DFT results

## Rb₃GaO₃ in C2/m, No. 12
HSE06, of the electrons alone, at long wavelengths results
linear birefringence: 0.056
optical index n: 1.666

## HgInTeCl₃ in P2₁/m, No. 11
r2SCAN, of the electrons alone, at long wavelengths results
linear birefringence: 0.404
optical index n: 2.156

## Na₂MgGeS₄ in Pc, No. 7
r2SCAN, of the electrons alone, at long wavelengths results
linear birefringence: 0.069
optical index n: 2.061

## Tl2Hg2ZnSe4 in C2/c
r2SCAN, of the electrons alone, at long wavelengths results
linear birefringence: 0.241
optical index n: 3.068

## LiP in P3221
r2SCAN, of the electrons alone results
linear birefringence: 0.924
optical index n: 3.530

## 2H-PbI₂ in P3̄m1, No. 164
r2SCAN, of the electrons alone results
linear birefringence: 0.316
optical index n: 2.379
measured: refractive index = 2.7

## PbAl₂Te₄ in I422, No. 97
r2SCAN, of the electrons alone results
linear birefringence: 0.048
optical index n: 3.301

## Sn₂SeI₂ in P3̄m1, No. 164
r2SCAN, of the electrons alone, at long wavelengths results
linear birefringence: 0.753
optical index n: 3.180